DFT results

OH-terminated α-cristobalite SiO₂(101) with 4.9 OH nm⁻² as single silanols, reaction O-WF5* + Me2NNH2 → O-WF4(NHNMe2)* + HF (co-reactant's ligand exchange; following O-H* + WF6 → O-WF5* + HF; the grafted W is bonded to one O of the surface), 1.63 nm² surface cell | HSE06-D3(BJ)//r²SCAN+rVV10 | E_LUMO − E_vac of the slab after reaction, with any gaseous byproduct removed: -3.76 eV
reaction Al(C2H5)2(dmap)* → Al(C2H5)(dmap)* + C2H5* on Al/Cu-terminated η2-CuAl(001) (axes b < c < a), dmap: 1-dimethylamino-2-propoxide | r²SCAN+rVV10//rev-vdW-DF2 (remark: the same calculation in rev-vdW-DF2 missed its lab check; the barrier may be too low, as DFT didn't follow the whole path; the barrier may be far too high, as the path may not begin at the reactant's lowest pose) | activation energy (E_a) relative to the adsorbed reactant state: 0.62 eV | TS energy vs. gas-phase reactant: -1.75 eV
Cl_O defect in melt-quenched amorphous InGaZnO₄ (quench rate: 270 K/ps), O site, originally CN = 3 with r(O–Ga) = 1.82, 1.84 Å and r(O–In) = 2.31 Å | DD-PBE0 (remark: a learned potential made the glass; not checked against measurements; one site in one model; one of its charges may have a lower form; may include the glass's own relaxation; includes a lasting rearrangement of the glass) | (+/−) CTL below the CBM: 0.13 eV
O interstitial near the interfaces of a ZrO₂/SiO₂/Si(001) gate stack, 6.5 Å into the Si from interface 1, the upper (001) face of Si against SiO2, bonded to 2 Si at charge 0, Fermi level at the VBM of Si, against O2 molecules | HSE06 (remark: one site in one model; not converged with the cell's size; not checked against measurements) | E^f (q = 0): -2.77 eV
hydroxylated monoclinic HfO₂(-111) surface (2.3 terminal OH/nm², 2.3 bridging OH/nm²), C atom (in C10H14IrO4; bonded to 3 H and C; one of 4 alike) of the adsorbed product of the step O-H* + Ir(acac)3 → O-Ir(acac)2* + Hacac, surface coverage 0.76 nm⁻² | r²SCAN on r²SCAN+rVV10 geometries (remark: the product may have lower forms) | Bader atomic charge q(C) in the electronic ground state: 0.02 e | Bader charge on C in the core-hole state, including the charge of the hole: -1.14 e | extra electrons in the adsorbate's Bader volumes with the core hole relative to the ground state (overestimate of charge transfer): 0.11 | full span of initial-state C 1s XPS shifts within the set of like atoms (highest − lowest): 0.42 eV
bare CoSi2(111), ending in a Si-Co-Si trilayer, ordered monolayer of the thiol C8H18S (R-SH → RS* + ½ H2, R = octyl), molecular coverage 5.47 nm⁻², 2 per periodic cell | rev-vdW-DF2 (remark: not checked against measurements) | reaction energy per molecule relative to the uncoated surface and gas-phase molecules (negative = favorable): -1.25 eV | reaction energy per unit area relative to the uncoated surface and gas-phase molecules (negative = favorable): -6.8 eV/nm² | WF of the uncoated surface: 5.31 eV
m-zirconia, Cᵢ, N↑ − N↓ equivalent to 1 μB at q = +3 and 0 μB at q = +2, higher-lying local minimum at q = +3 | DD-r²SCAN (remark: one charge is never the lowest (negative U); such barriers missed their lab check, and real ones can be far lower) | classical barrier for electron capture at charge state +3 (configuration-coordinate diagram): 1.38 eV | Marcus barrier for electron capture in charge state +3: 1.64 eV
GaN (space group P63mc), recoiling Ga atom, wurtzite structure, bonded to 4 N, 192-atom cell at 0 K, kicked about 3° off [10-10], 59° from pointing at a bonded neighbour, on a line that passes 0.6 Å from the N atom 3.7 Å ahead, one trajectory after a recoil of 51.4 eV | r²SCAN molecular dynamics | final N_vac(Ga): 1 | final N_vac(N): 0.00 | total number of atoms left in interstitial, off-lattice or antisite positions: 3 | number of same-species replacements: 0.00 | final PKA displacement: 4.0 Å
a shorted capacitor of polar (Pca21) ZrO2 (001) between RhAl(110) electrodes, 8 cation planes thick, CsCl-type RhAl strained to fit the film, abrupt single-domain model, polarization counted from cubic fluorite | LDA on r²SCAN+rVV10 geometries (remark: not checked against measurements) | normal component of the electric field within the film (negative if directed against the polarisation): 2.8 MV/cm
one Ta adatom on the Au(111) surface biaxially compressed by 1.5% | PBEsol (remark: not checked against measurements; the adatom is metastable, as it's lower once it enters or rearranges the surface) | adatom–surface atom exchange barrier, E_ex: 0.224 eV
H/Ge(110) at a coverage of one H on every top-layer Ge atom, etch step (*Ge)(*GeH)2Ge• + Br2(g) → (*Ge)(*GeH)2GeBr + Br(g) (the dangling bond taking Br from Br2), 1.36 nm² supercell | r²SCAN+rVV10 (remark: its k-points omit Γ, so the gap may be too wide) | highest occupied level of the slab relative to the vacuum level before reaction: -4.88 eV | vacuum-aligned LUMO level of the starting slab: -4.07 eV | highest occupied eigenvalue of the reacted slab, referenced to the vacuum level, with no gas-phase products present: -5.20 eV | vacuum-referenced energy of the slab's lowest unoccupied state after reaction and desorption of any volatile product: -3.10 eV
amorphous indium gallium zinc oxide with an atomic ratio of In:Ga:Zn = 1:3:2, O atom (bonded to 1 In and 2 Ga; 2.77 Å from the defect) at an O vacancy (charge +2; the missing O was bonded to 1 In and 2 Ga; nearest metals Ga at 2.4 Å, In at 2.5 Å, Ga at 2.5 Å, Zn at 2.9 Å and Zn at 3.3 Å) | r2SCAN (remark: such values missed their lab check; a learned potential made the glass) | electric quadrupole coupling constant C_Q of the O-17 nucleus: 5.97 MHz | quadrupolar asymmetry: 0.25
silicon (100) (clean p(2×2) asymmetric-dimer starting surface, HBr uptake 5.1 nm⁻²), recoil ejection of SiHBr from the surface, SiHBr recoiling as a unit along the outward normal, bound to the surface by 2 Si–Si bonds, its Si initially 2.12 Å below the uppermost atom, 1.18 nm² supercell at 0 K | RPBE on r²SCAN geometries (remark: the same calculation in r2SCAN missed its lab check on differences between elements' cohesive energies) | energy cost of removing a neutral SiHBr group with both fragment and surface held rigid: 3.37 eV
pristine Rh(111), ordered monolayer of the carboxylic acid C12H24O3 (R-COOH → RCOO* + ½ H2, R = 11-hydroxyundecyl) | rev-vdW-DF2 (remark: this kind of calculation missed its lab check) | coverage Γ of lowest E per molecule (tested at 4.02, 4.6 and 5.36): 4.02 molecules/nm²
4H-silicon carbide (space group P6₃mc, #186), Cl_C–Be_Si complex, lowest-energy structure taken separately for each charge | HSE06 (remark: not checked against measurements) | (0/−) CTL above the VBM: 2.82 eV | rate of change with pressure of E_T − E_V for the (0/-1) level: 7 meV/GPa | rate of change with pressure of E_C − E_T for the (0/-1) level: -5 meV/GPa
Si/Ti-terminated Ti₅Si₃(0001) with adsorbed SiCl₂F₂ | r²SCAN+rVV10//rev-vdW-DF2 (remark: the same calculation in rev-vdW-DF2 missed its lab check; run without spin, with rev-vdW-DF2's change with spin added; the program warned about an electronic state) | adsorption energy (negative values indicate binding): -2.24 eV | formation energy ΔE_f with respect to gaseous HF, SiH₄, HCl and H₂: -6.66 eV
CH₃CH(CH₃)OH(ads) → CH₃CH(CH₃)O(ads) + H(ads) on Mo(110) at a CH₂CHCHCH₂ precoverage of 1.8 nm⁻², 1.12 nm² surface supercell | r²SCAN+rVV10//rev-vdW-DF2 (remark: the same calculation in rev-vdW-DF2 missed its lab check on clean surfaces' barriers; the layer has a lower arrangement that the search missed) | activation energy (E_a) relative to the adsorbed reactant state: 0.32 eV | TS energy shift, covered minus clean surface, gas-referenced: 0.27 eV
amorphous indium-zinc oxide (5:1 In:Zn), In atom (bonded to 5 O; 3.45 Å from the defect) at an O vacancy holding two H (charge 0; as two H on metals; the missing O was bonded to 3 In; nearest metals In at 1.8 Å, In at 2.2 Å, In at 2.3 Å, In at 3.1 Å and In at 3.3 Å) | HSE06 on r²SCAN geometries (remark: such values missed their lab check, which had only other elements; a learned potential made the glass; includes a lasting rearrangement of the glass) | ¹¹⁵In NMR quadrupolar coupling parameter C_Q: -135 MHz
gallium arsenide, Sn_Ga–O_As complex, charge +1, spin 1/2, about C3v symmetry, nucleus: Ga with 1 O at 2.03 Å and 3 As at 2.44 to 2.51 Å, 3.82 Å from the atom with the most spin, mean of 3 alike | HSE06 (remark: this charge is never the stable one) | net unpaired spin inside the atomic Voronoi polyhedron: 0.010 electrons | s-orbital spin population in the atom's PAW sphere: -0.001 electrons | integrated p spin density inside the atomic PAW sphere: 0.004 electrons
amorphous Si₃N₄ surface bearing 4.3 F nm⁻² and 4.3 NH nm⁻², C atom (in C2H3O2; bonded to 2 O and C) of reacted acetic acid (split into C2H3O2 (on Si) and H (on N)), surface coverage 0.86 nm⁻² | r²SCAN ΔSCF on r²SCAN+rVV10 geometries (remark: not checked against measurements; one small patch, and a learned potential made the glass; the surface is metastable, as it has a lower form; other products may be lower) | initial-state C 1s binding energy shift with respect to C bound to 2 O and another C in gaseous AcOH: 0.47 eV
O interstitial near the Al₂O₃/Al₀.₂₅Ga₀.₇₅N(0001) interface, interface 1: Ga-polar Al₀.₂₅Ga₀.₇₅N (0001) vs. amorphous Al₂O₃, site 3.8 Å inside the Al₂O₃, bonded to 2 Al + 1 O when charged 0, to 3 Al when charged -2 | HSE06 (remark: one site in one model; this method missed its lab check) | effective correlation energy U for defect charge q = -1: -0.34 eV
O-deficient site (V_O) with added S close to the a-HfO₂/a-In₂O₃ interface, z = 0.0 Å into amorphous HfO₂, with z = 0 at interface 1 | r2SCAN (remark: one site in one model; a metastable level in HSE06; the glass itself may hold the carrier; the same calculation in HSE06 missed its lab check) | Fermi level above the amorphous In₂O₃ VBM at which charge states +1 and 0 have equal formation energy: 0.68 eV
zircon (ZrSiO₄), Pd_Zr | r²SCAN with HSE06 band edges (remark: a further charge may be stable) | highest stable charge q: 0.00 e | lowest value of q among the stable charge states: -3 e
interstitial B at the metastable form of the coincidence interface of C54 TiSi2(001) with N-terminated wurtzite AlN(000-1), solute density one per 0.79 nm², 4:9 coincidence cell, 0.1° rotation, AlN strained by 2.5% and 1.9%, cell setting with a shortest and c longest | RPBE (remark: the same calculation in r2SCAN missed its lab check; an idealized interface, with no sites tried inside the AlN; the clean interface may be only metastable; the conductor would break within itself first; the fracture surfaces are metastable) | effect of solute on work of separation, per solute atom, Rice-Wang (positive = cohesion-enhancing, negative = embrittling), TiSi₂-side fracture surface carrying the solute: -0.17 eV